1. rock-salt MgO, technetium on the magnesium site, charge -1, atom: Mg with 6 O at 1.98 to 2.11 Å, 4.2 Å from the defect: PBEsol ΔSCF on r2SCAN geometries (remark: such values missed their lab check, which had only other elements; the frozen core may make Mg's shifts 10 to 20% too large) Mg 2p XPS chemical shift relative to the defect-free host -0.49 eV